First-principles data

* PtNiY (space group P6̄2m, No. 189): r2SCAN main component Vzz of the EFG tensor at Pt -18.4 ×10²¹ V/m², quadrupole asymmetry parameter for platinum 0.35